When Rb2MgMnF6 [P4/mmm] (+1.5% biaxial strain in the (001) plane) is calculated with rSCAN (remark: not the ground state), the maximum local spin moment is 4.619 μB.
When Sn2In3PtSr3 [No. 189] (uniaxial [0001] strain of -1%) is calculated with r2SCAN, the V/N is 27.7 Å^3/atom.
When Fe2CrCSn [No. 123] ((001) in-plane biaxial strain of -2%) is calculated with HSE06, the theoretical Eg is 0.00 eV.
We ran HSE06 on Pt2CuAl [Cmmm] and found that its theoretical Eg is 0.00 eV.